DFT results

optB88-vdW//rev-vdW-DF2 run on reaction Ru(acac)* + H* → Ru* + Hacac* on Al/Ru-terminated RuAl(110), Hacac: acetylacetone (enol), acac: acetylacetonate (remark: this method puts whole depositions too far uphill) finished: energy of reaction with all species adsorbed separately = 0.76 eV
rev-vdW-DF2 run on adlayer of Cp on Al-terminated D023-ZrAl3(110), 1.47 nm² cell (remark: not checked against measurements) finished: average formation energy per adsorbate at a coverage of 4.8 nm⁻², relative to gas-phase CH4 and H2 = 5.63 eV
HSE06 on r²SCAN geometries run on amorphous In-Ga-Zn oxide (In:Ga:Zn = 1:4:1), In atom (bonded to 5 O at 2.01 to 2.46 Å), defect-free, quenched sample 5 (remark: such values missed their lab check, which had only other elements; a learned potential made the glass) finished: C_Q (e²qQ/h) of ¹¹⁵In = 411 MHz
rev-vdW-DF2 run on ZrSSe/SnSe2 heterobilayer (top/bottom) in AbC/AcB stacking, upper layer Se-Zr-S bottom to top, sites lettered from the bottom, anions in capitals, strained to a common lattice (remark: not checked against measurements; sensitive to the choice of valence shells) finished: interlayer distance between facing atomic planes = 3.091 Å